Compound & Space group & Case & Theory & Remark & Electronic DOS in a window of about ±0.4 eV centered on the Fermi energy [states/eV per atom] \\
\hline
Sc-Pd-Cu-Ga compound Sc$_4$Pd$_2$CuGa & No. 166 & neutral Pd-on-Sc antisite defect (8-fold site), periodic cell with 32 atoms & r2SCAN+SOC & - & 0.615 \\
Ta3V3Rh2 & R32 & neutral Rh vacancy, 32-atom cell & N12 & - & 1.065 \\
Pt-Ag compound Pt$_3$Ag$_5$ & No. 65 & - & PBEsol+SOC & - & 0.595 \\
tistarite (titanium sesquioxide) & - & Cr on the Ti site, 25% Cr-doped & r2SCAN+rVV10 & doubtful: the cells may be in different spin or electronic states, so their differences needn't come from the stated change & 0.485 \\
ScZn$_2$Ge (scandium zinc germanide) & No. 123 & - & MS-PBEl & - & 0.299 \\
Ag3AsO4 & P-43n & Hg substituting for Ag, 16.7% Hg & OFR2 & - & 0.117 \\
SnGe$_4$C & No. 8 & In on the Ge site (next to 1 C), 6.25% In-doped & r2SCAN meta-GGA & - & 0.122 \\
PtPbAsO$_6$ & No. 149 & neutral Li interstitial, periodic cell with 27 atoms & r2SCAN+rVV10 & - & 0.253 \\